Simulation summary

* gaseous Zn(NMe2), name: (dimethylamido)zinc: binary-encounter-Bethe (BEB) theory on Hartree-Fock orbitals with an ωB97M-V threshold (remark: not checked against measurements) total ionization cross section at an incident electron energy of 8 eV 0.0787 Å², total ionization cross section at an incident electron energy of 10 eV 0.653 Å², total ionization cross section at an incident electron energy of 12 eV 1.29 Å², total ionization cross section at an incident electron energy of 15 eV 2.38 Å², total ionization cross section at an incident electron energy of 20 eV 4.59 Å², total ionization cross section at an incident electron energy of 30 eV 7.79 Å²
* gaseous Sb(SiMe3)2, name: bis(trimethylsilyl)antimony: binary-encounter-Bethe (BEB) theory on Hartree-Fock orbitals with an ωB97M-V threshold (remark: not checked against measurements) total ionization cross section at an incident electron energy of 8 eV 0.265 Å², total ionization cross section at an incident electron energy of 10 eV 1.53 Å², total ionization cross section at an incident electron energy of 12 eV 3.05 Å², total ionization cross section at an incident electron energy of 15 eV 6.05 Å², total ionization cross section at an incident electron energy of 20 eV 13.0 Å², total ionization cross section at an incident electron energy of 30 eV 22.1 Å²
* gaseous GaMe(NiPr2), name: (diisopropylamido)(methyl)gallium: binary-encounter-Bethe (BEB) theory on Hartree-Fock orbitals with an ωB97M-V threshold (remark: not checked against measurements) total ionization cross section at an incident electron energy of 8 eV 0.182 Å², total ionization cross section at an incident electron energy of 10 eV 0.663 Å², total ionization cross section at an incident electron energy of 12 eV 1.34 Å², total ionization cross section at an incident electron energy of 15 eV 3.15 Å², total ionization cross section at an incident electron energy of 20 eV 8.38 Å², total ionization cross section at an incident electron energy of 30 eV 16.1 Å²
* gaseous BeMe, name: methylberyllium: binary-encounter-Bethe (BEB) theory on Hartree-Fock orbitals with an ωB97M-V threshold (remark: not checked against measurements) total ionization cross section at an incident electron energy of 8 eV 0.0703 Å², total ionization cross section at an incident electron energy of 10 eV 0.466 Å², total ionization cross section at an incident electron energy of 12 eV 0.818 Å², total ionization cross section at an incident electron energy of 15 eV 1.51 Å², total ionization cross section at an incident electron energy of 20 eV 2.87 Å², total ionization cross section at an incident electron energy of 30 eV 4.45 Å²
* gaseous Zn(SiH3), name: (silyl)zinc: binary-encounter-Bethe (BEB) theory on Hartree-Fock orbitals with an ωB97M-V threshold (remark: not checked against measurements) total ionization cross section at an incident electron energy of 8 eV 0.238 Å², total ionization cross section at an incident electron energy of 10 eV 0.735 Å², total ionization cross section at an incident electron energy of 12 eV 1.39 Å², total ionization cross section at an incident electron energy of 15 eV 2.74 Å², total ionization cross section at an incident electron energy of 20 eV 4.63 Å², total ionization cross section at an incident electron energy of 30 eV 6.92 Å²
* gaseous Mo(NtBu)2Me, name: bis(tert-butylimido)(methyl)molybdenum: binary-encounter-Bethe (BEB) theory on Hartree-Fock orbitals with an ωB97M-V threshold (remark: not checked against measurements; Hartree-Fock's electronic state may differ from DFT's) total ionization cross section at an incident electron energy of 8 eV 0.153 Å², total ionization cross section at an incident electron energy of 10 eV 0.534 Å², total ionization cross section at an incident electron energy of 12 eV 1.38 Å², total ionization cross section at an incident electron energy of 15 eV 3.94 Å², total ionization cross section at an incident electron energy of 20 eV 11.0 Å², total ionization cross section at an incident electron energy of 30 eV 21.4 Å²
* gaseous SiH2(NHtBu), name: (tert-butylamido)dihydridosilicon: binary-encounter-Bethe (BEB) theory on Hartree-Fock orbitals with an ωB97M-V threshold (remark: not checked against measurements) total ionization cross section at an incident electron energy of 8 eV 0.189 Å², total ionization cross section at an incident electron energy of 10 eV 0.565 Å², total ionization cross section at an incident electron energy of 12 eV 1.00 Å², total ionization cross section at an incident electron energy of 15 eV 2.35 Å², total ionization cross section at an incident electron energy of 20 eV 5.97 Å², total ionization cross section at an incident electron energy of 30 eV 11.4 Å²
* gaseous Co(CO)3, name: tricarbonylcobalt: binary-encounter-Bethe (BEB) theory on Hartree-Fock orbitals with an ωB97M-V threshold (remark: not checked against measurements; Hartree-Fock's electronic state may differ from DFT's) total ionization cross section at an incident electron energy of 8 eV 0.0508 Å², total ionization cross section at an incident electron energy of 10 eV 0.394 Å², total ionization cross section at an incident electron energy of 12 eV 0.710 Å², total ionization cross section at an incident electron energy of 15 eV 1.14 Å², total ionization cross section at an incident electron energy of 20 eV 2.36 Å², total ionization cross section at an incident electron energy of 30 eV 5.42 Å²
* gaseous Ni(CO)3(OH2), name: aquatricarbonylnickel: binary-encounter-Bethe (BEB) theory on Hartree-Fock orbitals with an ωB97M-V threshold (remark: not checked against measurements; its ionization threshold is unsure; Hartree-Fock's electronic state may differ from DFT's) total ionization cross section at an incident electron energy of 8 eV 0.0314 Å², total ionization cross section at an incident electron energy of 10 eV 0.202 Å², total ionization cross section at an incident electron energy of 12 eV 0.495 Å², total ionization cross section at an incident electron energy of 15 eV 1.04 Å², total ionization cross section at an incident electron energy of 20 eV 2.64 Å², total ionization cross section at an incident electron energy of 30 eV 6.58 Å²
* gaseous Rh(C5Me5)(cod), name: (1,5-cyclooctadiene)(pentamethylcyclopentadienyl)rhodium: binary-encounter-Bethe (BEB) theory on Hartree-Fock orbitals with an ωB97M-V threshold (remark: not checked against measurements; Hartree-Fock's electronic state may differ from DFT's) total ionization cross section at an incident electron energy of 8 eV 0.517 Å², total ionization cross section at an incident electron energy of 10 eV 1.56 Å², total ionization cross section at an incident electron energy of 12 eV 3.40 Å², total ionization cross section at an incident electron energy of 15 eV 7.58 Å², total ionization cross section at an incident electron energy of 20 eV 17.7 Å², total ionization cross section at an incident electron energy of 30 eV 32.9 Å²
* gaseous Ni(CO)3(NCMe), name: (acetonitrile)tricarbonylnickel: binary-encounter-Bethe (BEB) theory on Hartree-Fock orbitals with an ωB97M-V threshold (remark: not checked against measurements; its ionization threshold is unsure; Hartree-Fock's electronic state may differ from DFT's) total ionization cross section at an incident electron energy of 8 eV 0.143 Å², total ionization cross section at an incident electron energy of 10 eV 0.497 Å², total ionization cross section at an incident electron energy of 12 eV 0.924 Å², total ionization cross section at an incident electron energy of 15 eV 1.67 Å², total ionization cross section at an incident electron energy of 20 eV 4.02 Å², total ionization cross section at an incident electron energy of 30 eV 9.23 Å²
* gaseous HfCl2(OtBu), name: (tert-butoxo)dichlorohafnium: binary-encounter-Bethe (BEB) theory on Hartree-Fock orbitals with an ωB97M-V threshold (remark: not checked against measurements; Hartree-Fock's electronic state may differ from DFT's) total ionization cross section at an incident electron energy of 8 eV 0.130 Å², total ionization cross section at an incident electron energy of 10 eV 0.465 Å², total ionization cross section at an incident electron energy of 12 eV 0.748 Å², total ionization cross section at an incident electron energy of 15 eV 2.57 Å², total ionization cross section at an incident electron energy of 20 eV 7.45 Å², total ionization cross section at an incident electron energy of 30 eV 14.4 Å²
* gaseous Al(SiH3)2, name: bis(silyl)aluminium: binary-encounter-Bethe (BEB) theory on Hartree-Fock orbitals with an ωB97M-V threshold (remark: not checked against measurements) total ionization cross section at an incident electron energy of 8 eV 0.264 Å², total ionization cross section at an incident electron energy of 10 eV 0.927 Å², total ionization cross section at an incident electron energy of 12 eV 1.84 Å², total ionization cross section at an incident electron energy of 15 eV 3.90 Å², total ionization cross section at an incident electron energy of 20 eV 7.28 Å², total ionization cross section at an incident electron energy of 30 eV 11.3 Å²
* gaseous Y(SH), name: (sulfanyl)yttrium: binary-encounter-Bethe (BEB) theory on Hartree-Fock orbitals with an ωB97M-V threshold (remark: not checked against measurements; Hartree-Fock's electronic state may differ from DFT's) total ionization cross section at an incident electron energy of 8 eV 1.20 Å², total ionization cross section at an incident electron energy of 10 eV 2.50 Å², total ionization cross section at an incident electron energy of 12 eV 3.95 Å², total ionization cross section at an incident electron energy of 15 eV 5.84 Å², total ionization cross section at an incident electron energy of 20 eV 8.06 Å², total ionization cross section at an incident electron energy of 30 eV 10.0 Å²
* gaseous SiMe2(nPr), name: dimethyl(propyl)silicon: binary-encounter-Bethe (BEB) theory on Hartree-Fock orbitals with an ωB97M-V threshold (remark: not checked against measurements) total ionization cross section at an incident electron energy of 8 eV 0.244 Å², total ionization cross section at an incident electron energy of 10 eV 0.678 Å², total ionization cross section at an incident electron energy of 12 eV 1.15 Å², total ionization cross section at an incident electron energy of 15 eV 2.61 Å², total ionization cross section at an incident electron energy of 20 eV 6.64 Å², total ionization cross section at an incident electron energy of 30 eV 12.4 Å²
* gaseous Ru(EtCp)Me(CO), name: carbonyl(ethylcyclopentadienyl)(methyl)ruthenium: binary-encounter-Bethe (BEB) theory on Hartree-Fock orbitals with an ωB97M-V threshold (remark: not checked against measurements; Hartree-Fock's electronic state may differ from DFT's) total ionization cross section at an incident electron energy of 8 eV 0.119 Å², total ionization cross section at an incident electron energy of 10 eV 0.676 Å², total ionization cross section at an incident electron energy of 12 eV 1.82 Å², total ionization cross section at an incident electron energy of 15 eV 4.09 Å², total ionization cross section at an incident electron energy of 20 eV 9.37 Å², total ionization cross section at an incident electron energy of 30 eV 17.6 Å²
* gaseous Ru(C4H6)(CO), name: (butadiene)(carbonyl)ruthenium: binary-encounter-Bethe (BEB) theory on Hartree-Fock orbitals with an ωB97M-V threshold (remark: not checked against measurements; Hartree-Fock's electronic state may differ from DFT's) total ionization cross section at an incident electron energy of 8 eV 0.0875 Å², total ionization cross section at an incident electron energy of 10 eV 0.564 Å², total ionization cross section at an incident electron energy of 12 eV 1.64 Å², total ionization cross section at an incident electron energy of 15 eV 3.52 Å², total ionization cross section at an incident electron energy of 20 eV 7.08 Å², total ionization cross section at an incident electron energy of 30 eV 12.5 Å²
* gaseous GeMe3, name: trimethylgermanium: binary-encounter-Bethe (BEB) theory on Hartree-Fock orbitals with an ωB97M-V threshold (remark: not checked against measurements) total ionization cross section at an incident electron energy of 8 eV 0.155 Å², total ionization cross section at an incident electron energy of 10 eV 0.560 Å², total ionization cross section at an incident electron energy of 12 eV 1.09 Å², total ionization cross section at an incident electron energy of 15 eV 2.20 Å², total ionization cross section at an incident electron energy of 20 eV 5.22 Å², total ionization cross section at an incident electron energy of 30 eV 9.28 Å²
* gaseous InH(OEt), name: ethoxohydridoindium: binary-encounter-Bethe (BEB) theory on Hartree-Fock orbitals with an ωB97M-V threshold (remark: not checked against measurements) total ionization cross section at an incident electron energy of 8 eV 0.0235 Å², total ionization cross section at an incident electron energy of 10 eV 0.321 Å², total ionization cross section at an incident electron energy of 12 eV 0.729 Å², total ionization cross section at an incident electron energy of 15 eV 1.81 Å², total ionization cross section at an incident electron energy of 20 eV 4.13 Å², total ionization cross section at an incident electron energy of 30 eV 7.46 Å²
* gaseous AlMeI, name: iodo(methyl)aluminium: binary-encounter-Bethe (BEB) theory on Hartree-Fock orbitals with an ωB97M-V threshold (remark: not checked against measurements) total ionization cross section at an incident electron energy of 8 eV 0.116 Å², total ionization cross section at an incident electron energy of 10 eV 0.547 Å², total ionization cross section at an incident electron energy of 12 eV 1.73 Å², total ionization cross section at an incident electron energy of 15 eV 3.69 Å², total ionization cross section at an incident electron energy of 20 eV 6.73 Å², total ionization cross section at an incident electron energy of 30 eV 10.0 Å²
* gaseous BMe(PH3), name: methyl(phosphine)boron: binary-encounter-Bethe (BEB) theory on Hartree-Fock orbitals with an ωB97M-V threshold (remark: not checked against measurements; a ground state's spin is unsure) total ionization cross section at an incident electron energy of 8 eV 0.338 Å², total ionization cross section at an incident electron energy of 10 eV 1.08 Å², total ionization cross section at an incident electron energy of 12 eV 1.70 Å², total ionization cross section at an incident electron energy of 15 eV 2.64 Å², total ionization cross section at an incident electron energy of 20 eV 4.98 Å², total ionization cross section at an incident electron energy of 30 eV 8.05 Å²
* gaseous Cr(acac)2, name: bis(acetylacetonato)chromium: binary-encounter-Bethe (BEB) theory on Hartree-Fock orbitals with an ωB97M-V threshold (remark: not checked against measurements; Hartree-Fock's electronic state may differ from DFT's) total ionization cross section at an incident electron energy of 8 eV 0.0501 Å², total ionization cross section at an incident electron energy of 10 eV 0.488 Å², total ionization cross section at an incident electron energy of 12 eV 1.25 Å², total ionization cross section at an incident electron energy of 15 eV 3.16 Å², total ionization cross section at an incident electron energy of 20 eV 8.88 Å², total ionization cross section at an incident electron energy of 30 eV 18.5 Å²
* gaseous HfCp(NMe2)3, name: (cyclopentadienyl)tris(dimethylamido)hafnium: binary-encounter-Bethe (BEB) theory on Hartree-Fock orbitals with an ωB97M-V threshold (remark: not checked against measurements; Hartree-Fock's electronic state may differ from DFT's) total ionization cross section at an incident electron energy of 8 eV 0.201 Å², total ionization cross section at an incident electron energy of 10 eV 1.15 Å², total ionization cross section at an incident electron energy of 12 eV 2.83 Å², total ionization cross section at an incident electron energy of 15 eV 6.06 Å², total ionization cross section at an incident electron energy of 20 eV 13.9 Å², total ionization cross section at an incident electron energy of 30 eV 25.8 Å²
* gaseous Sn(OtBu)3, name: tris(tert-butoxo)tin: binary-encounter-Bethe (BEB) theory on Hartree-Fock orbitals with an ωB97M-V threshold (remark: not checked against measurements) total ionization cross section at an incident electron energy of 8 eV 0.00875 Å², total ionization cross section at an incident electron energy of 10 eV 0.229 Å², total ionization cross section at an incident electron energy of 12 eV 0.614 Å², total ionization cross section at an incident electron energy of 15 eV 3.11 Å², total ionization cross section at an incident electron energy of 20 eV 11.3 Å², total ionization cross section at an incident electron energy of 30 eV 24.1 Å²